First-principles data

rhombohedral Ir$_{3}$Sc$_{4}$ (space group R-3m, rhombohedral)
functional: r²SCAN+D3(BJ)-ATM
remark: doubtful: it includes the strain energy of another functional's geometry
enthalpy of formation: -1.02 eV per atom

hexagonal ZnCeGe (space group P6$_{3}$/mmc, hexagonal)
functional: optB86b-vdW
enthalpy of formation: -0.57 eV per atom